Computed values

compound	space group	theory	result
BaAl3	Pmma	r2SCAN meta-GGA	mean Bader basin volume (Ba) 29.6 Å³; mean Bader basin volume (Al) 24.2 Å³
Ni6SnS2	I4mm	r2SCAN meta-GGA	mean Bader basin volume (Ni) 11.2 Å³; mean Bader basin volume (Sn) 14.7 Å³; mean Bader basin volume (S) 17.9 Å³
Zr3ZnS	Cmcm	r2SCAN meta-GGA	mean Bader basin volume (Zr) 17.8 Å³; mean Bader basin volume (Zn) 24.1 Å³; mean Bader basin volume (S) 20.9 Å³
NdMnSi	P4/nmm	r2SCAN meta-GGA	mean Bader basin volume (Nd) 23.0 Å³; mean Bader basin volume (Mn) 14.1 Å³; mean Bader basin volume (Si) 25.8 Å³
Y2CrPt3Ge4	P-4m2	r2SCAN meta-GGA	mean Bader basin volume (Y) 15.5 Å³; mean Bader basin volume (Cr) 12.7 Å³; mean Bader basin volume (Pt) 23.9 Å³; mean Bader basin volume (Ge) 16.8 Å³
GaCrTiO6	P42nm	r2SCAN+U	mean Bader basin volume (Ga) 6.9 Å³; mean Bader basin volume (Cr) 6.3 Å³; mean Bader basin volume (Ti) 6.8 Å³; mean Bader basin volume (O) 11.5 Å³
olivine-type NaGdGeO4	-	r2SCAN meta-GGA	mean Bader basin volume (Na) 8.4 Å³; mean Bader basin volume (Gd) 15.3 Å³; mean Bader basin volume (Ge) 8.1 Å³; mean Bader basin volume (O) 17.0 Å³
Hf6CuSb2	P-62m	r2SCAN meta-GGA	mean Bader basin volume (Hf) 17.9 Å³; mean Bader basin volume (Cu) 20.0 Å³; mean Bader basin volume (Sb) 29.5 Å³
Ba4RhCu2Zn	P-6m2	r2SCAN+rVV10	mean Bader basin volume (Ba) 46.5 Å³; mean Bader basin volume (Rh) 28.6 Å³; mean Bader basin volume (Cu) 22.4 Å³; mean Bader basin volume (Zn) 25.4 Å³
C30H24N6	P-1	r2SCAN+rVV10	mean Bader basin volume (C) 10.2 Å³; mean Bader basin volume (H) 6.3 Å³; mean Bader basin volume (N) 18.8 Å³
Y3MgAu4	R-3m	r2SCAN meta-GGA	mean Bader basin volume (Y) 15.0 Å³; mean Bader basin volume (Mg) 7.3 Å³; mean Bader basin volume (Au) 30.8 Å³
CaVSi4O11	Pna21	r2SCAN+U	mean Bader basin volume (Ca) 13.4 Å³; mean Bader basin volume (V) 8.2 Å³; mean Bader basin volume (Si) 2.8 Å³; mean Bader basin volume (O) 17.7 Å³